Computed values

Compound; System; Method; Remark; Intrinsic-atomic-orbital (IAO) charge of Ga (ground state) [e]
SiO2 on the polar faces of GaN; "Ga atom (bonded to 3 N at 2.01 to 2.04 Å and 1 Si at 2.48 Å; 1.8 Å from the defect's centre; 0.5 Å into the GaN from the interface at the Ga face (0001) of GaN) at an O vacancy (charge 0; 0.7 Å into the amorphous SiO2 from the interface at the Ga face (0001) of GaN) in a stack"; HSE06; one small model of the interface; 0.48